First-principles data

Crystal & Symmetry & Case & Method & Remark & Result \\
\hline
gaseous Zn(OiPr)2 & - & name: diisopropoxozinc & G0W0@ωB97X-D3(BJ)//ωB97X-D3(BJ) & not checked against measurements & binding energy of occupied level 20 (counted from the highest, with levels of like energy grouped) 24.4 eV; binding energy of occupied level 21 (counted from the highest, with levels of like energy grouped) 29.8 eV \\
amorphous mixed oxide of indium, gallium and zinc in the atomic proportions 3:2:1 & - & O atom (bonded to 1 In and 2 Ga; to 2 In and 2 Ga without the defect; 1.96 Å from the defect) at an O vacancy (charge +2; the missing O was bonded to 1 In, 2 Ga and 1 Zn; nearest metals Zn at 2.4 Å, Ga at 2.5 Å, In at 2.8 Å, Ga at 2.9 Å and Ga at 3.5 Å) & LAK on r2SCAN geometries & such values missed their lab check; a learned potential made the glass & quadrupole coupling C_Q of ¹⁷O 4.20 MHz \\
bare RuAl(110) surface & - & C atom (bonded to H and 2 C, and to Ru of the surface; one of 4 alike) of intact adsorbed MgCp2, surface coverage 1.00 nm⁻² & r2SCAN on r2SCAN+rVV10 geometries & partly dissociated, with a bond stretched by over 18%; at best metastable, as a reacted form is lower & Bader charge of C (ground state) -0.14 e; Bader charge of C (with the core hole, counting its charge) -1.24 e; adsorbate's gain of Bader electrons with the core hole (which overstates the charge transfer) 0.65 \\
La_Hf near the a-HfO2/a-SiO2 interface & - & interface 2, depth 0.4 Å into a-SiO2, 7 oxygen neighbors & TASK & one site in one model; shallow levels aren't counted & stable charge across the gap of amorphous HfO2 -1 e \\
C_i near SiO2 on polar-face 4H-SiC (model 3) & - & 3.6 Å into the 4H-SiC from interface 2, the C face, (000-1), of 4H-SiC against SiO2, bonded to 1 C + 3 Si at charge +2, bonded to 1 C + 3 Si at charge -2 & HSE06 & one site in one model; its depth differs with its charge & net spin moment (charge state -1) 1 μB; length of the C atom's shortest bond, to C (charge state -1) 1.509 Å; intrinsic atomic orbital (IAO) charge of the C atom (charge state -1) -0.75 e; largest Hirshfeld spin of one atom, on C (charge state -1) 0.53 μB \\
V at the Σ11 (113)[1-10] symmetric tilt grain boundary of fcc Cu & - & one solute per 0.85 nm² of boundary area & r2SCAN & not checked against measurements & free-surface segregation energy from a substitutional site in bulk Cu (negative if bound) (solute left where the cleavage finds it) 0.16 eV \\
dissociation SiCl4* → SiCl3* + Cl* on the Ni-terminated δ-Ni2Si(100) surface (axis setting b < a < c) precovered with 22.9 Ni atoms per nm² & - & periodic surface cell of 1.05 square nanometres & optB88-vdW//rev-vdW-DF2 & the same calculation in rev-vdW-DF2 missed its lab check on clean surfaces' barriers; the saddle is mainly another motion than the bond's breaking; the clean surface's value is doubtful; further bonds break past the saddle & energy of the transition state less that on the clean surface, both relative to the gas -0.34 eV \\
Mo2C & No. 60 & calcium diffusing by the vacancy mechanism, Mo-site substitution plus Mo vacancy, a < c < b cell convention & PBEsol on r2SCAN geometries & the same calculation in r2SCAN missed its lab check & activation energy of diffusion at a fixed vacancy concentration 2.56 eV \\
regular silicon-silicon bond near the interface of SiO2 on Si0.5Ge0.5(001) biaxially strained to match silicon & - & 1.6 Å into the Si0.5Ge0.5 from interface 1, total charge 0, reaction: Si-Si + HCl → Si-Cl + H-Si & r2SCAN+rVV10 & one path at one site in one model; not checked against measurements & energy of the initial state relative to the neutral site alone and HCl in the gas 0.21 eV; energy of the final state relative to the neutral site alone and HCl in the gas 0.72 eV \\
LiF(100) & - & ligand transfer F* + Si(CH3)4 → CH3* + SiF(CH3)3, which hands CH3 to a top Li atom (originally bonded to 5 F), in-plane supercell area: 1.18 nm2 & HSE06-D3(BJ)//r2SCAN+rVV10 & not checked against measurements; includes a rearrangement after desorption & desorption energy of the gaseous product -0.49 eV \\
amorphous mixed oxide of indium, gallium and zinc in the atomic proportions 2:1:2 & - & In atom (bonded to 5 O; to 4 O without the defect; 3.63 Å from the defect) at an O vacancy (charge +2; the missing O was bonded to 2 In and 1 Zn; nearest metals In at 2.2 Å, In at 2.3 Å, Zn at 2.5 Å, Zn at 2.9 Å and Ga at 3.5 Å) & r2SCAN & such values missed their lab check, which had only other elements; a learned potential made the glass & quadrupole coupling C_Q of ¹¹⁵In 239 MHz; field-gradient asymmetry η 0.79 \\
WSi2 & I4/mmm & C trapped at a vacancy of Si & PBEsol on rescaled r2SCAN geometries & not checked against measurements & log10 of the vacancies per host atom needed to trap half of the C (100 °C) -39.8; log10 of the vacancies per host atom needed to trap half of the C (400 °C) -22.1; log10 of the vacancies per host atom needed to trap half of the C (800 °C) -14.0 \\
gas-phase reaction of Ru(C6H6) with HF giving the oxidative-addition product RuH(C6H6)F & - & - & transition-state theory with Eckart tunneling on ωB97M-V//ωB97X-D3(BJ) (ωB97X-V for some structures) & this method missed its lab check on rates; needs a change of spin, so may be far slower; may be far slower at low pressure; a path in another spin may be far faster & log10 of the rate constant in cm³ molecule⁻¹ s⁻¹ (100 °C, triplet path, high-pressure limit) -16.0; log10 of the rate constant in cm³ molecule⁻¹ s⁻¹ (200 °C, triplet path, high-pressure limit) -14.9; log10 of the rate constant in cm³ molecule⁻¹ s⁻¹ (300 °C, triplet path, high-pressure limit) -14.2; log10 of the rate constant in cm³ molecule⁻¹ s⁻¹ (400 °C, triplet path, high-pressure limit) -13.7 \\
bixbyite In2O3 & No. 206 & N_O–Ga_In, energetically preferred configuration in each charge state & DD-r2SCAN & not checked against measurements & relaxation volume (charge +1, Fermi level at the valence band top) -4.5 Å³; relaxation volume (charge +1, Fermi level at the conduction band bottom) 1.2 Å³; slope of the formation energy with tensile biaxial strain in the (001) plane (charge +1, Fermi level at the valence band top, minimum over orientations) -22 meV/%; slope of the formation energy with tensile biaxial strain in the (001) plane (charge +1, Fermi level at the valence band top, maximum over orientations) 168 meV/%; slope of the formation energy with tensile strain under uniaxial stress along [110] (charge +1, Fermi level at the valence band top, minimum over orientations) -69 meV/%; slope of the formation energy with tensile strain under uniaxial stress along [110] (charge +1, Fermi level at the valence band top, maximum over orientations) 103 meV/% \\
amorphous mixed oxide of indium, gallium and zinc in the atomic proportions 3:1:1 & - & In atom (bonded to 6 O; 2.94 Å from the defect) at an O vacancy with one H 2.7 Å away (charge -1; as H on metal; the missing O was bonded to 2 In and 1 Ga; the metals nearest to the vacant site are In at 1.5 Å, Ga at 1.7 Å, In at 2.9 Å, Zn at 3.2 Å and In at 3.3 Å) & LAK on r2SCAN geometries & such values missed their lab check, which had only other elements; a learned potential made the glass; metals trap two of the electrons, and in HSE06 such forms are almost never as stable as charge +1; includes a lasting rearrangement of the glass & quadrupole coupling C_Q of ¹¹⁵In 177 MHz \\
clean Co(0001) & - & S atom (bonded to 2 C, and to Co of the surface) of intact adsorbed thiophene, surface coverage 1.19 nm⁻² & PBEsol ΔSCF on r2SCAN+rVV10 geometries & not checked against measurements; at best metastable, as a reacted form is lower & core-level S 2p3/2 binding-energy shift (relative to S bonded to 2 C in gaseous thiophene, after adding the adsorbate-free surface's work function) -1.27 eV \\
NbC & No. 225 & vanadium diffusing by the vacancy mechanism, substitutional on the Nb site, paired with V_Nb & RPBE on r2SCAN geometries & not checked against measurements; the ideal crystal is unstable in this method; activation energies built on it missed their lab check & migration barrier (in all three dimensions) 4.35 eV; top of the highest hop in which the guest moves (above the lowest guest-vacancy pair) 3.54 eV \\
SiH3N(CH3)2 adsorbed on Si-terminated CoSi2(111) precovered with 4.0 (Cp) per nm² & - & 1.49 nm² cell & rev-vdW-DF2 & an adsorbed state may be short-lived; the layer has a lower arrangement that the search missed & C-N bond length within the adsorbate 1.46 Å; N-Si bond length within the adsorbate 1.74 Å; longest Si-H bond length within the adsorbate 1.50 Å \\
InGaZnO4 & No. 10 & O_i–W_In, ordered-cation cell, In site, coordination number 6 (O), d_avg = 2.19 Å, M = 1 μB (q = +2), M = 0 μB (q = +1), metastable at q = +1 & r2SCAN & one charge is never the lowest (negative U); the carrier changes its orbital on the way; such barriers missed their lab check, and real ones can be far lower & classical capture barrier from the configuration-coordinate curves (electron capture at charge +2) 0.03 eV \\
reaction SiH2I2* → SiH2I* + I* on Si-terminated PtSi(011) (axes b < a < c) precovered with 3.8 CH3 per nm² & - & periodic surface cell of 1.58 square nanometres & r2SCAN+rVV10//rev-vdW-DF2 & the same calculation in rev-vdW-DF2 missed its lab check on clean surfaces' barriers; it binds differently on the clean surface & energy of the transition state less that on the clean surface, both relative to the gas 0.06 eV \\
substitutional hydrogen on an oxygen site, H_O, in amorphous indium gallium tin oxide (In:Ga:Sn = 1:1:1) & - & -1 charge state, H–Sn and H–In bond lengths 1.71 and 1.97 Å, shortest H···O distance 2.34 Å & r2SCAN & a learned potential made the glass; this method's wavenumbers just missed their lab check & highest harmonic wavenumber of H 1967 cm-1; Bader charge of H -0.39 e \\
amorphous GaZnO_x (Ga/Zn = 1/1) & - & O atom (neighbours Ga at 1.81 Å (which has 4 O), Zn at 1.91 Å (4 O), Zn at 1.93 Å (4 O); 3.2 Å from the defect) at an O vacancy holding one H (charge +1; as H on metal; the missing O was bonded to 2 Ga and 1 Zn; nearest metals Ga at 1.8 Å, Ga at 1.9 Å, Zn at 2.6 Å, Zn at 2.9 Å and Ga at 3.3 Å) & LAK on r2SCAN geometries & such values missed their lab check; a learned potential made the glass & quadrupole coupling C_Q of ¹⁷O 4.79 MHz; field-gradient asymmetry η 0.28 \\
additional N atom in a-Ta50Si20N30 & - & ensemble average over cells, strongest binding site half occupied when equilibrated with ideal N2 gas & r2SCAN & not checked against measurements; the glass itself settled at a site, which makes this unsure; a learned potential made the glass & log10 of the gas pressure in bar (25 °C) -40.2; log10 of the gas pressure in bar (100 °C) -30.2; log10 of the gas pressure in bar (400 °C) -12.7 \\
zinc-blende ZnS & No. 216 & V_S, N↑ − N↓ equivalent to 0 μB at q = 0 and 1 μB at q = -1 & r2SCAN & - & mass-weighted displacement ΔQ between the charge states (0/-1) 5.93 amu^½ Å; largest displacement of an atom between the charge states (0/-1) 0.32 Å \\